Calculated properties

With TM, we obtain for Au2 Te2 Y7 [Imm2] an electronic DOS in a window of about ±0.4 eV centered on the Fermi energy of 0.945 states/eV per atom.